Simulation summary

According to HISS, C$_6$H$_4$N$_2$S$_4$ [P2$_1$/c] has a calculated minimum direct band gap of 0.580 eV.
According to PET-OMat-S (machine-learned potential), Na2InAlTe4 [I-4] (remark: doubtful: it relaxed to a cell whose proportions differ from the given one's by over 8%) has a polycrystalline shear modulus in the Voigt-Reuss-Hill approximation of 7.16 GPa, a VRH Young's modulus of 19.29 GPa, an elastic stiffness constant C$_{11}$ of 35.45 GPa, an elastic stiffness constant C$_{12}$ of 17.78 GPa, an elastic stiffness constant C$_{13}$ of 18.43 GPa and an elastic stiffness constant C$_{33}$ of 20.28 GPa.
According to TASK, PbLa$_2$CaO$_6$ [R-3] has an absorption edge at α = 10 μm⁻¹ of 4.289 eV, a reflectance (589 nm) of 10.99 %, a n at 589 nm of 1.992, an extinction coefficient at 589 nm of 0.000, a n at 193 nm of 2.592 and an extinction coefficient at 193 nm of 0.318.
At the DFT-LDA level, InAgTeSe [Pc] (P1 configuration, 50% heteroatomic pairs) (remark: doubtful: it includes the strain energy of another functional's geometry) shows an energy per atom referenced to the I212121 atomic arrangement of 4.155 meV atom⁻¹.
According to r2SCAN0, FeBeSi [I4mm] has a calculated minimum direct band gap of 3.047 eV.
At the DFT-LDA level, VSnO4 [I41md] (spins up-down-up-down) shows a net spin moment of 0.00 Bohr magnetons per atom.
According to SevenNet-0 (machine-learned potential), YInTeSe [R3m] (remark: without LO-TO splitting) has a highest phonon wavenumber at q = 0 (without LO–TO splitting) of 158 cm⁻¹.
According to HSE06 hybrid DFT, Cr$_2$BaO$_5$ [Pmmn] has a calculated minimum direct band gap of 2.865 eV and a largest on-site spin moment of 1.632 μ_B.
At the MACE-MPA-0 (machine-learned potential) level, InNi$_2$CoSb [P-6m2] (remark: without LO-TO splitting) shows a highest phonon wavenumber at q = 0 (without LO–TO splitting) of 279 cm⁻¹.
According to PET-OMat-S (machine-learned potential), tetrataenite (FeNi) ([001]–[100] shear strain: +3.38%) has a strain energy of 4.888 meV atom⁻¹ and a σ$_{shear}$ of 4.135 GPa.
At the PET-OMAD-S (machine-learned potential) level, BiSnInCu$_3$ [R3] shows an elastic stiffness constant C$_{44}$ of 1.02 GPa and a Voigt-Reuss-Hill Poisson ratio ν$_{VRH}$ of 0.482.
At the DFT (PBEsol) level, ordered In$_{0.375}$Al$_{0.625}$P$_{0.125}$As$_{0.875}$ [R3m] shows an average volume per atom of 24.5 A^3/atom.
At the DFT (PBEsol) level, ordered Sc$_2$Te$_{0.5}$Se$_{2.5}$ [C2] (ε = +3.6% along [100], all other strain components zero) shows a m$_h$* (harmonic average over directions) of 0.314 m_e, a strain energy of 9.025 meV atom⁻¹ and a uniaxial stress (+ tensile, − compressive) of 3.299 GPa.
At the DFT-LDA level, GaCoCrRu [F-43m] shows an average volume per atom of 11.8 A^3/atom.
At the r2SCAN-L level, RhSrBaSi [R3m] (remark: doubtful) shows an average electron speed at the Fermi level of 2.468 10⁵ m/s.
According to HSE06+D3(BJ), C$_3$H$_{12}$GaN [R3m] (remark: doubtful) has a m$_h$* (harmonic average over directions) of 2.160 m_e.